Calculated properties

We ran r²SCAN on tetragonal Sr₂Pd₄AsP₃ (P4̄m2) and found that its DOS(EF) is 0.48 per eV per atom. When monoclinic hafnium tungsten aluminum carbide (Hf₂W₄Al₃C₃) (C2/c) is calculated with r²SCAN, the DOS(EF) is 0.41 per eV per atom.